DFT (r2SCAN) predicts that AuIn [Pm] has an Au–neighbour distance averaged over the 10 closest atoms of 2.985 Å.